Simulation summary

InGaAlAs₃ (112̄0) surface (P3m1, No. 156), 6.2 Å thin film
functional: PBEsol+D3(BJ)
ionization potential: 5.11 eV

MgTaN₂ (101) surface (I4₁/amd, No. 141), 3.8 Å thin film
functional: HSEsol+SOC
ionization potential: 3.65 eV

MgZn₂S₃ (100) surface (I4̄m2, No. 119), 5.8 Å thin film
functional: r²SCAN+D4
ionization potential: 6.21 eV

ScIn₃GaN₅ (112̄0) surface (R3m, No. 160), 3.4 Å thin film
functional: r²SCAN+rVV10
ionization potential: 4.91 eV

Mg3WO6 (P21/c), (010) surface, 10.6 Å film
functional: LAK
ionization potential: 6.09 eV

LaH2I (P-3m1), sheet, 1 layer
functional: r²SCAN+D3(BJ)+SOC
ionization potential: 6.30 eV

RbSnCl3 (P21/m), (001) surface, 7.8 Å film
functional: OFR2
ionization potential: 5.68 eV

GaAl₂N₃, slab cut parallel to the (010) plane, ≈14-Å-thick layer, film plane {110} in the underlying cubic frame
functional: r²SCAN
ionization potential: 6.01 eV

Al₂B₂N₃As (010) surface (Cm, No. 8), 6.6 Å thin film
functional: r²SCAN
ionization potential: 4.54 eV

In₂Al₂S₃Se, nanosheet
functional: GGA-PBEsol
remark: doubtful
ionization potential: 6.27 eV

TaMo₃ReS₁₀ (Cm, No. 8), nanosheet, 1 layer thick
functional: HSE12s
ionization potential: 5.72 eV

HfTeSe₄ (C2/m, No. 12), nanosheet, 1 layer thick
functional: optB88-vdW
ionization potential: 5.90 eV

orthorhombic TlO₄Cl (010) surface, 8.6 Å thin film
functional: GGA-PBEsol
ionization potential: 7.25 eV

MgCd₂Zn₂S₅ (010) surface (Cm, No. 8), 5.9 Å thin film
functional: r²SCAN+D4
ionization potential: 6.21 eV

CsRbCd2P2 (P-3m1), (11-20) surface, 8.8 Å film
functional: HISS
ionization potential: 3.94 eV

CsNa₂H₃ (100) surface (Immm, No. 71), 8.2 Å thin film
functional: mBEEF
ionization potential: 4.38 eV

ordered AlP₀.₅Sb₀.₅ (010) surface (Pmc2₁, No. 26), 14.2 Å thin film
functional: HSE
ionization potential: 5.02 eV

beta-B2O3 (Cmc21), (010) surface, 6.9 Å film
functional: r²SCAN
ionization potential: 8.27 eV

CuAsF₅ (C2/c, No. 15), nanosheet, 1 layer thick
functional: HLE16
remark: not the ground state
ionization potential: 10.85 eV

Pb₃SnSe₄ (100) surface (I4/mmm, No. 139), 6.1 Å thin film
functional: DFT-LDA
ionization potential: 4.58 eV

AmCl₃ (0001) surface (P6₃/m, No. 176), 8.2 Å thin film
functional: PBEsol+U
ionization potential: 7.07 eV

Ag₂SnS₂Se (100) surface (Cmc2₁, No. 36), 18.3 Å thin film
functional: r²SCAN
ionization potential: 5.48 eV

ScAgP₂Se₆ (P3̄1c, No. 163), nanosheet, 1 layer thick
functional: TASK
ionization potential: 5.93 eV

ordered ZnSe₀.₅Te₀.₅ (110) surface (I4̄2d, No. 122), 18.6 Å thin film
functional: GGA-PBEsol
ionization potential: 5.38 eV

K₂CdGeSe₄ (100) surface (I4̄2m, No. 121), 11.9 Å thin film
functional: mBEEF
ionization potential: 6.13 eV

BeCdSe2 (Pmn21), (100) surface, 7.8 Å film
functional: r²SCAN
ionization potential: 6.25 eV

SiTe (Cmc2₁, No. 36), nanosheet, 1 layer thick
functional: HISS+SOC
ionization potential: 5.07 eV

Tl₂SeI₄ (101) surface (I4/mmm, No. 139), 5.9 Å thin film
functional: HISS
ionization potential: 6.24 eV

BaLaNO (100) surface (Pca2₁, No. 29), 11.1 Å thin film
functional: rVV10
ionization potential: 2.20 eV

BaAl2S4 (P4/nbm), (100) surface, 11.5 Å film
functional: r²SCAN
ionization potential: 6.41 eV

TiGeN₂O (010) surface (Cc, No. 9), 9.0 Å thin film
functional: HSE
ionization potential: 5.99 eV

half-Heusler HfPtPb (110) surface (F4̄3m, No. 216), 4.5 Å thin film
functional: TASK
ionization potential: 3.55 eV